Calculated properties

Task: estimate the r2SCAN meta-GGA result for an In atom (bonded to 5 O; 3.53 Å from the defect) at interstitial H (charge -1; as H on metal; nearest metals In at 1.8 Å, In at 1.9 Å, Zn at 2.2 Å, Zn at 3.5 Å and In at 3.5 Å) in a-InZnO (In:Zn = 5:1) (remark: such values missed their lab check, which had only other elements; a learned potential made the glass; usually not the lowest form at this charge; the sign means little, as η is near 1).
Answer: quadrupole coupling C_Q of ¹¹⁵In -119 MHz and field-gradient asymmetry η 0.91

Q: What does HSE06 on r2SCAN geometries give for an In atom (bonded to 6 O at 2.05 to 2.48 Å) in amorphous In-Ga-Zn oxide (In:Ga:Zn = 1:3:2) (defect-free, quenched sample 8) (remark: such values missed their lab check, which had only other elements; a learned potential made the glass)?
A: The quadrupole coupling C_Q of ¹¹⁵In is 271 MHz.